Simulation summary

Within BEEF-vdW, NiPd$_{5}$ (110) (P4/mmm) (3.8 Å film) (remark: doubtful) is found to have a mean density of states in a window of roughly ±0.2 eV centred on E$_{F}$ of 1.757 states/eV per atom and a spin polarization around the Fermi energy of -41.14 %.
Within r2SCAN, Au$_{4}$Ta (I4/mmm) is found to have a second-order elastic constant C$_{33}$ of 199.0 GPa, a second-order elastic constant C$_{44}$ of 45.88 GPa, a ν (Hill average) of 0.394, a longitudinal wave speed c$_{L}$ in a polycrystal of 3.451 km/s, a transverse wave speed c$_{T}$ in a polycrystalline solid of 1.443 km/s and a Θ$_{D}$ (elastic) of 187.3 K.
A neutral Sn vacancy in CrSnO2 (R-3m) (28-atom cell, from the pure elements) was studied in r2SCAN, where its energy of formation equals 0.0 eV.
Within PBEsol, an Au-for-vanadium substitution ($\mathrm{Au_{V}}$) in Ir$_{3}$V (Pm$\bar{3}$m) (1 in 8) is found to have a mean density of states in a window of roughly ±0.4 eV centred on E$_{F}$ of 0.711 states/eV per atom.
Within HSE06, GeMn$_{2}$SiSr (Cmcm) is found to have a mean density of states in a window of roughly ±0.4 eV centred on E$_{F}$ of 0.298 states/eV per atom, a spin polarization around the Fermi energy of -23.50 %, a largest on-site spin moment of 4.297 μB and a ΔE$_{mix}$ vs. I4/mmm SrMn$_{2}$Ge$_{2}$ and I4/mmm SrMn$_{2}$Si$_{2}$ of 1.353 meV per atom.
ordered Sc$_{0.4}$In$_{0.6}$N (11$\bar{2}$0) (R3m) (3.5 Å film) was studied in HISS, where its calculated direct gap E$_{g}$,dir equals 2.645 eV.
Within PET-OMat-S (machine-learned potential), Pd$_{2}$Pt$_{3}$ (110) (I4/mmm) (5.8 Å film) is found to have an E$_{surf}$ of 1.8 J m⁻².
Within PBEsol, a neutral Mn-on-Mg antisite ($\mathrm{Mn_{Mg}}$) in B$_{2}$Ir$_{5}$Mg$_{2}$Mn (P4/mbm) (40-atom cell, from the pure elements) (remark: not the ground state) is found to have an energy of formation of 1.1 eV.
Si substituting for C (site 5 of 5) in TaNb9C5 (P3m1) (6.67% Si) was studied in HISS, where its mean density of states in a window of roughly ±0.4 eV centred on E$_{F}$ equals 0.250 states/eV per atom.
Within r2SCAN+SOC, Li$_{2}$Pd$_{9}$W (P4/mmm) is found to have a volume per atom of 15 Å³/atom.
Within PBEsol, a Ga-for-Pt substitution ($\mathrm{Ga_{Pt}}$) in IrLa$_{8}$Pt$_{2}$Ru (P2/m) (1 in 8) is found to have a cell parameter a of 6.627 angstrom, a b of 8.514 angstrom, a c-axis length of 6.846 angstrom, an average nearest-neighbor distance at the 6-coordinate dopant site of 3.040 angstrom and a change in average atomic volume of -0.262 %.
Within HISS, BH$_{4}$K (100) (P4$_{2}$/nmc) (9.3 Å film) (remark: doubtful: it includes the strain energy of another functional's geometry) is found to have an E$_{surf}$ of 0.2 J m⁻².
A neutral vacant C site ($\mathrm{Va_{C}}$) (next to 2 Ti, 3 V and 1 Zr) in C$_{6}$Ti$_{2}$V$_{3}$Zr (P$\bar{1}$) (24-atom cell, from the pure elements) was studied in PBEsol, where its energy of formation equals 0.3 eV.
Within SevenNet-l3i5+D3(BJ) (machine-learned potential), a 2D form of FGaSe (Pnnm) (1 layer) is found to have a cleavage energy of 0.3 J m⁻².
Ag$_{2}$Pd$_{5}$Zr (100) (I4/mmm) (8.1 Å film) was studied in HSE12, where its calculated band gap equals 0.0 eV.
K2HOBr (P21/m) was studied in HSE06, where its enthalpy of formation equals -1.6 eV per atom.
Within PBEsol+DMFT, Se substituting for Fe (site 1 of 2) in 6H-BaFeO3 (P63/mmc) (1 in 6) is found to have a largest lasting magnetic moment of any d shell in the paramagnetic regime of 4.492 μB and a max. instantaneous d moment of 4.546 μB.
Within LDA, 1T-TiTe2 (P-3m1) is found to have a mean density of states in a window of roughly ±0.4 eV centred on E$_{F}$ of 0.564 states/eV per atom.
Within r2SCAN, the (001) surface of Ti5NbZn6 (Immm) (11.9 Å film) is found to have a net magnetization of 0.4 μ_B/atom.
Within r2SCAN+SOC, the (001) surface of AgInBi (Immm) (5.9 Å film) (remark: doubtful: it includes the strain energy of another functional's geometry) is found to have an E$_{surf}$ of 0.5 J m⁻².
Al$_{16}$Ni$_{15}$Rh (Fm$\bar{3}$m) was studied in r2SCAN+rVV10, where its mean density of states in a window of roughly ±0.4 eV centred on E$_{F}$ equals 0.422 states/eV per atom.
Within PET-OMAD-S (machine-learned potential), B$_{7}$GaTa$_{2}$W$_{4}$ (C2) is found to have a Θ$_{D}$ (elastic) of 490.9 K.
A neutral Sr-on-Mn antisite ($\mathrm{Sr_{Mn}}$) in F$_{2}$MnSr$_{2}$Te$_{2}$ (P$\bar{4}$m2) (28-atom cell, from the pure elements) was studied in r2SCAN, where its energy of formation equals -1.1 eV.
GeIn$_{2}$Pd$_{5}$ (100) (Pbam) (8.4 Å film) was studied in v2-sregTM, where its mean density of states in a window of roughly ±0.2 eV centred on E$_{F}$ equals 0.384 states/eV per atom.
O$_{2}$Zr$_{3}$ (10$\bar{1}$1) (R$\bar{3}$c) (11.5 Å film) was studied in PBEsol, where its E$_{vac}$ − E$_{F}$ equals 2.9 eV.
Within r2SCAN, a neutral Cu-on-S antisite ($\mathrm{Cu_{S}}$) in Cu$_{3}$S$_{2}$Te$_{2}$V (Cmm2) (32-atom cell) is found to have a total spin moment per cell of 1 μB and a largest on-site spin moment of 0.890 μB.
Within r2SCAN, Al$_{7}$Nb$_{5}$Ta (R3m) is found to have a theoretical density of 6.569 g/cm3, an avg. NN distance r$_{NN}$ of 2.631 angstrom, a cell parameter a of 5.152 angstrom, a c-axis length of 27.52 angstrom, a mean interatomic distance between tantalum and its 8 nearest neighbouring atoms of 2.794 angstrom and a mean interatomic distance between niobium and its 8 nearest neighbouring atoms of 2.912 angstrom.
A Sb-for-Cu substitution ($\mathrm{Sb_{Cu}}$) in Cu$_{3}$Sn (P6$_{3}$/mmc) (1 in 18) was studied in MACE-MPA-0 (machine-learned potential), where its substitutional energy equals 1.3 eV.
Within r2SCAN, Co$_{4}$CuFePd$_{3}$Pt$_{3}$ (Pm) is found to have a net magnetization of 1.1 μ_B/atom.
An As-for-Se substitution ($\mathrm{As_{Se}}$) (next to 3 Pt) in Pt$_{2}$S$_{2}$Se$_{4}$Sn (C2/m) (1 in 12) was studied in rVV10, where its mean density of states in a window of roughly ±0.4 eV centred on E$_{F}$ equals 0.177 states/eV per atom.
Fe$_{3}$Ni$_{2}$Pt (100) (Cmmm) (5.4 Å film) was studied in PBEsol, where its mean density of states in a window of roughly ±0.2 eV centred on E$_{F}$ equals 1.006 states/eV per atom, its spin polarization around the Fermi energy equals -57.05 % and its largest on-site spin moment equals 3.030 μB.
Within MACE-MPA-0 (machine-learned potential), a neutral vacant Zn site ($\mathrm{Va_{Zn}}$) (site 1 of 2) in ordered Cd$_{0.5}$Zn$_{0.5}$S (Pmm2) (24-atom cell, from the pure elements) is found to have an energy of formation of 3.5 eV.